DFT results

| Formula | Functional | Remark | AF thermal conductivity at room temperature [W/(m·K)] | α(300 K) [mm²/s] |
|---|---|---|---|---|
| glassy Sb₃₁Se₅₆S₁₃ | r2SCAN+rVV10 | a learned potential made the glass; this method failed its lab check; its conductivities tend to be low | 0.170 | 0.126 |
| glassy C₅₈H₄₂ (at.%, 1.477 g/cc) | r2SCAN+rVV10 | a learned potential made the glass; this method failed its lab check; its conductivities tend to be low | 0.668 | 0.415 |
| amorphous C85B10Si5 at 3.046 g/cm³ | r2SCAN+rVV10 | a learned potential made the glass; this method failed its lab check; its conductivities tend to be low | 1.95 | 0.901 |
| glassy Si₀.₅₁La₀.₃Zr₀.₁₉O₁.₀₂₃N₀.₅₅₁ | r2SCAN+rVV10 | a learned potential made the glass; this method failed its lab check; its conductivities tend to be low | 0.726 | 0.352 |
| glassy Y₀.₃₉Hf₀.₃₈La₀.₂₃O₀.₇₅₉N₀.₆₂₁ | r2SCAN+rVV10 | a learned potential made the glass; this method failed its lab check; its conductivities tend to be low | 0.739 | 0.349 |
| glassy 63.7ZrO₂·24.6TiO₂·11.7Y₂O₃ | r2SCAN+rVV10 | a learned potential made the glass; this method failed its lab check; its conductivities tend to be low | 1.04 | 0.414 |
| amorphous As19Ge11Se70 | r2SCAN+rVV10 | a learned potential made the glass; this method failed its lab check; its conductivities tend to be low | 0.140 | 0.108 |
| amorphous Hf58Ti21Si11Y10 oxide | r2SCAN+rVV10 | a learned potential made the glass; this method failed its lab check; its conductivities tend to be low | 0.807 | 0.327 |